Computed values

oxygen interstitial close to the amorphous Al<sub>2</sub>O<sub>3</sub>/amorphous InGaZn<sub>4</sub>O<sub>7</sub> interface, z = 0.3 Å into a-Al<sub>2</sub>O<sub>3</sub> (z = 0 at interface 2), nearest bonded atoms 3 Al at q = 0 and 3 Al at q = -2
functional: DFT-HSE06
remark: one site in one model; the defect moves or rebonds away from this site; this method missed its lab check
isotropic hyperfine coupling constant A<sub>iso</sub> of the 17O nucleus with the most spin density, charge state -1: -52.4 MHz

oxygen interstitial close to the amorphous Al<sub>2</sub>O<sub>3</sub>/amorphous In<sub>3</sub>GaZn<sub>2</sub>O<sub>8</sub> interface, interface 2, 2.9 Å into a-Al<sub>2</sub>O<sub>3</sub>, bonds to 2 Al + 1 In (q = +2) and to 2 Al + 1 Zn (q = -2)
functional: DFT-HSE06
remark: one site in one model; the defect moves or rebonds away from this site; this method missed its lab check
isotropic hyperfine coupling constant A<sub>iso</sub> of the 17O nucleus with the most spin density, charge state +1: -55.4 MHz